| compound | space group | system | method | remark | d(Ta–Ta) of the most stretched bond at a mean linear strain of 8% [Å] | d(Ta–Ta) of the most stretched bond at a mean linear strain of 10% [Å] | d(Ta–Ta) of the most stretched bond at a mean linear strain of 12% [Å] | d(Ta–Ta) of the most stretched bond at a mean linear strain of 14% [Å] | d(Ta–Ta) of the most stretched bond at a mean linear strain of 16% [Å] | d(Ta–Ta) of the most stretched bond at a mean linear strain of 18% [Å] |
|---|---|---|---|---|---|---|---|---|---|---|
| Ta | Im-3m, #229 | under isotropic tensile stress | r²SCAN | past the first instability in r2SCAN | 3.089 | 3.146 | 3.204 | 3.261 | 3.318 | 3.375 |